Simulation summary

## TaNb<sub>3</sub>Rh<sub>4</sub>In<sub>2</sub> (space group Amm2)
r²SCAN+rVV10 results
remark: doubtful: it includes the strain energy of another functional's geometry
energy of mixing from Ta2Rh2In and Nb2Rh2In in the I4/mmm structure: 2.460 meV/atom